Computed values

r²SCAN50 gives a Ti dopant on a Fe site in tetragonal potassium thallium iron oxide K2TlFeO4 (space group I-4, #82) (on 1 of 4 sublattice sites) (remark: not the ground state; doubtful: the moment doesn't fit the electron count, so bands are partly filled on this k-mesh) a calculated largest Eg near the Fermi energy of 3.637 eV, a calculated gap between the highest occupied and lowest unoccupied levels of 0.000 eV, a total spin magnetic moment of the cell of 14.25 Bohr magnetons and a highest spin magnetic moment among all atomic sites of 4.310 Bohr magnetons.
PBE0 predicts that trigonal titanium tin oxide Ti2SnO6 (space group P-31m, #162) has a calculated largest Eg near the Fermi energy of 4.225 eV and a calculated gap between the highest occupied and lowest unoccupied levels of 4.225 eV.